Computed values

formula & space group & case & theory & remark & isotropic ⁶⁹Ga hyperfine coupling a [MHz] & axial ⁶⁹Ga hyperfine coupling b (A∥ = a + 2b) [MHz] \\
\hline
alpha-GaN & - & Au at the Ga position, charge 0, spin 1, about Cs symmetry, nucleus: Ga with 4 N at 1.94 to 1.95 Å, 3.24 Å from the atom with the most spin, mean of 2 alike & DFT-HSE06 & the ground state is unsure; the isotropic part lacks core polarization & -26.3 & -0.45 \\
monoclinic Ga$_{2}$O$_{3}$ & - & K at the Ga position, charge +2, spin 2, on the Ga site with 4 O at a mean 1.84 Å, about C1 symmetry, nucleus: Ga with 6 O at 1.87 to 2.10 Å, 5.26 Å from the atom with the most spin & PBEsol on HSE06 geometries & a lower, rearranged state exists; the ground state is unsure; the isotropic part lacks core polarization & -21.3 & 0.19 \\
zincblende GaAs & F-43m, no. 216 & Si at the As position adjacent to O at the As position, charge -1, spin 1/2, about C1 symmetry, nucleus: Ga with 3 As at 2.46 to 2.47 Å, with the most spin & DD-PBE0 on HSE06 geometries & this charge is never the stable one; the isotropic part lacks core polarization & 1545 & 68.2 \\